{"compound": "C at the Σ9 symmetric tilt grain boundary with [1-10] tilt axis and (221) habit plane in fcc Ir", "system": "A = 0.89 nm² per solute", "method": "DFT (r2SCAN)", "remark": "not checked against measurements", "FS segregation energy with the solute in its most stable site on either fracture surface, interstitial site in bulk Ir as zero (negative = bound) [eV]": -2.34}
{"compound": "H at the coincidence interface of Ir(111) with N-terminated TiN(111)", "system": "one solute atom per 1.02 nm², matched at 16:13 surface cells, rotated by 13.9°, TiN strained by 0.8% and 0.8%", "method": "DFT (r2SCAN)", "remark": "not checked against measurements; an idealized interface, with no sites tried inside the TiN", "surface segregation energy of an interstitial solute from bulk Ir onto the Ir fracture surface (< 0 when bound) [eV]": -1.86}